DFT results

An O atom (bonded to 3 Ga and 1 Zn; 2.93 Å from the defect) at an O vacancy (charge +2; the missing O was bonded to 1 In, 1 Ga and 2 Zn; nearest metals Ga at 2.0 Å, Zn at 2.1 Å, Zn at 2.2 Å, In at 2.4 Å and Ga at 3.5 Å) in a-InGaZnO4 was studied in r2SCAN (remark: not checked against measurements; a learned potential made the glass; without the cell's charged background, about 0.2 eV higher per unit of positive charge; with the core hole its sign may differ), where its initial-state O 1s core-level binding energy shift relative to the O average in the defect-free film equals 0.33 eV and its initial-state ΔBE(O 1s) vs. the same atom without the defect equals 0.10 eV.